Simulation summary

DFT (r2SCAN) predicts that the (001) surface of Rb3LiGe2Si2 in Pnma has an ionization potential of 2.1 eV.
DFT (r2SCAN) gives the (10-12) surface of La2Re3O9 in P-3c1 an ionization potential of 3.8 eV.
r²SCAN+rVV10 predicts that a K$_2$HgTe$_2$(110) slab in No. 122 has an ionization potential of 4.7 eV.
r²SCAN+rVV10 gives the (101) face of CsSb (cesium monoantimonide) in No. 19 an ionization potential of 2.1 eV.